cleavage of hydrogen from surface-bound SiHF, with SiF and H both staying adsorbed, on NiSi$_{2}$(111) terminated by silicon | r2SCAN+rVV10//rev-vdW-DF2 (remark: the same calculation in rev-vdW-DF2 missed its lab check) | activation barrier from the adsorbed reactant 0.39 eV
gas-phase ion-pair formation e⁻ + SiH3(OPh) → SiH2(OPh)⁺ + H⁻ + e⁻ | CCSD(T)//ωB97X-D3(BJ) (remark: not checked against measurements) | thermochemical threshold energy at 0 K 10.25 eV
GaInO$_{4}$Zn [P2/m], oxygen–indium divacancy (Va$_{\mathrm{O}}$–Va$_{\mathrm{In}}$), Ga and Zn ordered in rows, charge -1, on the O site with 1 Zn at 1.98 Å and 3 In at 2.15 to 2.17 Å and the In site with 6 O at 2.15 to 2.21 Å, atom: In with 6 O at 2.06 to 2.32 Å, 3.2 Å from the defect | DFT-r2SCAN | Bader charge of In (ground state) 1.94 e | change in the Bader charge of In (from the perfect crystal) 0.00 e
Al3Sc [Pm-3m], free-standing 1.18 nm thick (111) film, 5 atomic layers, with 3.5 O atoms/nm² adsorbed in an ordered layer on the top face, 300 K, current along [1-21] | DFT-r2SCAN (remark: not checked against measurements) | ballistic conductance per width (Fermi level shifted by -0.2 eV) 5.83 G₀/nm | ballistic conductance per width (Fermi level shifted by -0.1 eV) 5.36 G₀/nm | ballistic conductance per width (Fermi level shifted by +0.1 eV) 5.16 G₀/nm | ballistic conductance per width (Fermi level shifted by +0.2 eV) 5.18 G₀/nm
gaseous SnHBr3, name: tribromohydridotin | ωB97X-D3(BJ) | Sn-H distance 1.687 Å | Sn-Br distance (center to ligand) 2.432 Å | Br-Sn-Br angle 108 degrees | Br-Sn-H angle 111 degrees
ordered Hf$_{0.5}$Zr$_{0.5}$O$_{2}$ [Pc], substitutional Ga on the Hf site (Ga$_{\mathrm{Hf}}$), polar orthorhombic phase, Hf and Zr in alternate (001) planes, charge -1, atom: O with 1 Ga at 2.10 Å, 2 Zr at 2.11 to 2.26 Å and 1 Hf at 2.29 Å, 2.1 Å from the defect | PBEsol ΔSCF on r2SCAN geometries (remark: such values missed their lab check) | core-level O 1s binding-energy shift (relative to the same site in the perfect crystal) -0.46 eV | core-level O 1s binding-energy shift (relative to the mean over O's sites in the perfect crystal) -0.23 eV
bare Mo(110), reaction Ru(tmm)(CO)3 → Ru(tmm)(CO)2* + CO* (Ru(tmm)(CO)3 = tricarbonyl(trimethylenemethane)ruthenium) at a full inhibitor layer of butanal (bound by butanal → C4H7O* + ½ H2; 5.9 per nm²), less one molecule per cell,, 1.54 nm² cell, gas at 10 Pa | transition-state theory on r2SCAN+rVV10 (remark: not checked against measurements; a spectator ligand has slipped on or left its metal; from a constrained structure, not a true saddle; the inhibitors move aside, over an unknown barrier; the top may be a constrained point on the way into the layer; with estimated vibrations) | log10 of the net rate per site in s⁻¹, ignoring competing reactions (150 °C) -21.2 | log10 of the net rate per site in s⁻¹, ignoring competing reactions (250 °C) -17.7 | log10 of the net rate per site in s⁻¹, ignoring competing reactions (350 °C) -15.5
TiNiAs [Pnma], r2SCAN structure, axes b < a < c | r2SCAN with spin–orbit coupling + Boltzmann transport with a constant mean free path (remark: not checked against measurements) | transverse orbital magnetoresistance Δρ/ρ (averaged over three axes, with field times mean free path at 100 T nm) 3.2 % | transverse orbital magnetoresistance Δρ/ρ (averaged over three axes, with field times mean free path at 1000 T nm) 66 % | longitudinal orbital magnetoresistance Δρ/ρ (averaged over three axes, with field times mean free path at 100 T nm) 1.6 % | longitudinal orbital magnetoresistance Δρ/ρ (averaged over three axes, with field times mean free path at 1000 T nm) 27 %
the reaction H2* → 2 H* on Sc/Si-terminated ScSi(010) (axes c < a < b) | harmonic transition-state theory on RPBE//rev-vdW-DF2 (remark: the program warned about an electronic state) | log10 of the forward rate constant in s⁻¹ (200 °C) 6.7 | log10 of the forward rate constant in s⁻¹ (300 °C) 7.7 | log10 of the forward rate constant in s⁻¹ (400 °C) 8.3 | log10 of the backward rate constant in s⁻¹ (300 °C, per site at unit coverages) 3.7 | log10 of the reaction probability per collision from the gas (300 °C) -5.9
reaction InHBr(g) → InBr(g) + H(g) | B2GP-PLYP-D3(BJ)//ωB97X-D3(BJ) (remark: not checked against measurements) | bond dissociation energy at 0 K 0.66 eV
Si, O–H defect pair (O$_{\mathrm{i}}$–H$_{\mathrm{i}}$), charge 0, spin 1/2, about Cs symmetry, nucleus: Si with 1 O at 1.65 Å and 3 Si at 2.33 to 2.35 Å, 4.47 Å from the atom with the most spin | DD-PBE0 on HSE06 geometries (remark: this charge is never the stable one; probably depends on the cell's size) | net spin on the atom (in its Voronoi cell) 0.010 electrons
*CH$_{3}$CH$_{2}$I → *C$_{2}$H$_{5}$ + *I over Ru(0001) | optB88-vdW//rev-vdW-DF2 (remark: not checked against measurements) | reaction energy (each species adsorbed separately) -1.51 eV
gas-phase silylation Cu(P(CH3)3)(acac) + SiH4 → Cu(P(CH3)3)(SiH3) + Hacac, Hacac: acetylacetone (enol), acac: acetylacetonate | ωB97X-D3(BJ) | activation entropy at 298 K and 1 bar (from separated reactants, singlet path) -140.5 J/(mol K) | zero-point contribution to the activation enthalpy (from separated reactants, singlet path) -4.4 kJ/mol
La$_{3}$Pd$_{4}$Si$_{4}$ [Immm], crystal structure from r²SCAN, cell edges a, b, c in order of increasing length | PBEsol + Boltzmann transport with a constant relaxation time (remark: the same calculation in r2SCAN missed its lab check on Hall coefficients for a constant mean free path; so anisotropic that a polycrystal's value can lie far from the mean) | ordinary weak-field Hall coefficient at 295 K (negative if electron-like) (field along a) 2.61 ×10⁻¹⁰ m³/C | ordinary weak-field Hall coefficient at 295 K (negative if electron-like) (field along b) 1.58 ×10⁻¹⁰ m³/C | ordinary weak-field Hall coefficient at 295 K (negative if electron-like) (field along c) -2.41 ×10⁻¹⁰ m³/C | ordinary weak-field Hall coefficient at 295 K (negative if electron-like) (averaged over directions) 0.591 ×10⁻¹⁰ m³/C
gas-phase dissociative ionization e⁻ + BMe2(NCO) → BMe(NCO) + CH3⁺ + 2 e⁻ | B2GP-PLYP-D3(BJ)//ωB97X-D3(BJ) (remark: not checked against measurements) | thermochemical threshold energy at 0 K 14.07 eV
AlN(0001) with 75% of the surface Al atoms bearing NH$_{2}$ and 25% bearing NH$_{3}$, reaction N-H* + Ru(C6H6)(chd) → N-Ru(chd)(C6H6·H)* (Ru(C6H6)(chd) = (benzene)(1,3-cyclohexadiene)ruthenium), 1.00 nm² slab cell, gas phase at 10 Pa | transition-state theory on HSE06-D3(BJ)//r2SCAN+rVV10 (remark: r2SCAN+rVV10 missed its lab check on sticking probabilities; a higher saddle may lie on the way; a lower path may exist; the polar slab has an unscreened field; the product can fall back, so it assumes a further step that takes 1 s; with estimated vibrations) | log10 of the net rate per site in s⁻¹, ignoring competing reactions (150 °C) -41.2 | log10 of the net rate per site in s⁻¹, ignoring competing reactions (250 °C) -36.2 | log10 of the net rate per site in s⁻¹, ignoring competing reactions (350 °C) -32.8 | log10 of the net rate per site in s⁻¹, ignoring competing reactions (450 °C) -30.3
aqueous process yielding SiF$_{3}$(OS(O)$_{2}$(OH)) + Si(OH)$_{4}$ from H$_{2}$SO$_{4}$ + Si(OH)$_{3}$(OSiF$_{3}$), un-ionized molecules at 1 M in pure water, without explicit solvation | LC-ωPBE-D3(BJ)/SMD//B3LYP-D4 (remark: checked against only a few measurements) | Gibbs energy of reaction at 25 °C 50.3 kJ/mol
amorphous indium gallium oxide with an atomic In:Ga ratio of 2:1, O atom (bonded to 2 In and 1 Ga; 3.17 Å from the defect) at an O vacancy holding one H (charge -1; as H on metal; the missing O was bonded to 2 In and 1 Ga; nearest metals In at 1.4 Å, In at 1.9 Å, Ga at 2.2 Å, In at 3.4 Å and In at 3.4 Å) | HSE06 on r2SCAN geometries (remark: such values missed their lab check; a learned potential made the glass; metals trap two of the electrons, and in HSE06 such forms are almost never as stable as charge +1) | quadrupole coupling C_Q of ¹⁷O 4.80 MHz
gas-phase reaction HfCl3(NH2) → HfCl3 + NH2 | a collision-limit estimate on ωB97M-V//PBE0-D3(BJ) (remark: not checked against measurements) | log10 of an upper bound on the high-pressure rate constant in s⁻¹ (200 °C) -32.0 | log10 of an upper bound on the high-pressure rate constant in s⁻¹ (300 °C) -23.5 | log10 of an upper bound on the high-pressure rate constant in s⁻¹ (400 °C) -17.5
hydroxylated (101) face of α-cristobalite SiO$_{2}$ with 4.9 OH nm⁻² present as single silanols, band of the umbrella of CH3 bonded to C (mixed with the wag of CH2 bonded to C and N; 3 modes per cell) at the reacting site after the step O-H* + Hf(NEtMe)4 → O-Hf(NEtMe)3* + HNEtMe, lateral cell size 1.6 nm² | r2SCAN+rVV10 (remark: such values missed their lab check in r2SCAN+rVV10; the product may have lower forms) | harmonic wavenumber (intensity-weighted mean) 1387 cm-1
CdS [P63mc], inversion domain boundary of the type IDB* on (10-10), under 3% tensile strain along the plane's normal, counting the work against that constant stress | PBEsol on r2SCAN geometries (remark: not checked against measurements) | fault energy 79.1 mJ/m²
elementary step SiFI3* + * → SiI3* + F* on NbSi2(10-12) with Si termination | RPBE//rev-vdW-DF2 (remark: the path may rise further; only an estimate, as no saddle converged) | energy of the transition state relative to the gas-phase reactant 0.76 eV
single molybdenum adatom on Cu(100) whose surface layer is a quarter Pt | transition-state theory on r2SCAN+rVV10 (remark: not checked against measurements; functionals disagree on its spin; the added element's arrangement is assumed) | rate per path of hopping in the easiest direction (25 °C) 5000 s⁻¹ | rate per path of hopping in the easiest direction (100 °C) 290000 s⁻¹ | rate per path of hopping in the easiest direction (250 °C) 2.9e+07 s⁻¹ | rate per path of hopping in the easiest direction (400 °C) 3.8e+08 s⁻¹
amorphous gallium zinc oxide with an atomic Ga:Zn ratio of 1:5, Zn atom (neighbours O at 1.94, 1.94 and 2.00 Å; nearest metal Ga at 2.96 Å; 1.93 Å from the defect) at an O vacancy (charge +1; the missing O was bonded to 1 Ga and 2 Zn; nearest metals Ga at 1.8 Å, Zn at 1.9 Å, Zn at 2.6 Å, Zn at 2.8 Å and Zn at 2.9 Å) | HSE06 on r2SCAN geometries (remark: a learned potential made the glass; this form is never the stable one in HSE06) | net s spin on the atom (in its PAW sphere) 0.019 electrons | net p spin on the atom (in its PAW sphere) 0.031 electrons | net d spin on the atom (in its PAW sphere) 0.012 electrons
one sodium atom on an unsupported, defect-free monolayer of 1H-NbS$_{2}$, at the saddle point for penetration through the sheet | rev-vdW-DF2 | distance from the sheet's mid-plane 0.75 Å | Bader charge of Na 0.79 e | Hirshfeld moment of Na 0.00 μB | net spin moment 0 μB | shortest Na-S distance 2.43 Å | shortest Na-Nb distance 2.83 Å
rutile TiO$_{2}$ with 1 Ti replaced by Sn in a supercell of 8 formula units, P1 structure, (110) film constrained to the IrO$_{2}$ lattice | r2SCAN+rVV10 (remark: not checked against measurements) | share of O in the valence band edge 1 | share of Ti in the conduction band edge 0.95 | share of O in the conduction band edge 0.05
reaction LaF$_{2}$(g) → LaF(g) + F(g) | B2GP-PLYP-D3(BJ)//ωB97X-D3(BJ) (remark: not checked against measurements) | bond dissociation energy at 0 K 6.59 eV
Al at the Ru(0001)/Ta-terminated WC-type TaN(0001) coincidence interface, one solute per 1.01 nm² of interface, lattice-matched at 16:13 surface cells with a 13.9° twist, mismatch strain of 2.2% and 2.2% taken up by TaN | DFT-PBEsol (remark: the same calculation in r2SCAN missed its lab check; an idealized interface, with no sites tried inside the TaN; the conductor would break within itself first) | Rice-Wang change in the work of separation per solute atom (negative if embrittling) (solute on the Ru fracture surface) -0.85 eV
gaseous AlFBr2, name: dibromofluoroaluminium | ωB97X-D3(BJ) | Al-F distance 1.640 Å | Al-Br distance (center to ligand) 2.215 Å | Br-Al-Br angle 121 degrees | smallest Br-Al-F angle 119 degrees | largest Br-Al-F angle 120 degrees
HCl on GaN(0001) with 75% of top Ga sites capped by OH and 25% by H$_{2}$O, coverage 0.95 × 10¹⁴ cm⁻², molecular state | r2SCAN+rVV10 (remark: not checked against measurements; the slab has an unscreened polarization field; the surface is metastable, as it has a lower form; at best metastable, as a reacted form is lower in r2SCAN+rVV10) | adsorption energy (negative if bound) -0.47 eV
a-HfO$_{2}$ with an OH site density of 6.7 sites/nm², reaction O-H* + Hf(NMe2)4 → O-Hf(NMe2)3* + HNMe2 (Hf(NMe2)4 = tetrakis(dimethylamido)hafnium) at a full inhibitor layer of trimethoxy(propyl)silane (bound by Si(nPr)(OMe)3 + H* → SiC5H13O2* + CH4O; 2.5 per nm²), 1.19 nm² slab cell, gas phase at 10 Pa | transition-state theory on optB88-vdW//r2SCAN+rVV10 (remark: not checked against measurements; an unconfirmed saddle; one patch of a glass that a learned potential made; with estimated vibrations) | Arrhenius activation energy of the reaction from the adsorbed state (250 °C) 2.58 eV | log10 of the rate constant of the reaction from the adsorbed state in s⁻¹ (250 °C) -15.0 | log10 of the reverse rate constant in s⁻¹ (250 °C) 4.5 | log10 of the reaction probability per collision (250 °C) -26.4
adsorbed TiCl$_{4}$ on unpassivated Ge(100) with a p(2×2) buckled-dimer reconstruction, coverage 0.78 × 10¹⁴ cm⁻², molecular state | RPBE-D3//r2SCAN+rVV10 (remark: the same calculation in r2SCAN+rVV10 missed its lab check) | adsorption energy (negative if bound) -0.84 eV